Crystal  Symmetry  Case  Method  Lattice constant a [Å]  Lattice parameter c [Å]  ⟨d⟩ from the doped site to its 3 NNs [Å]  Relative change in volume per atom [%]
Ta2GaC MAX phase  P6_3/mmc, hexagonal  La-for-Ta substitution, 1 in 16  DFT (r2SCAN)  3.150  13.68  2.520  3.704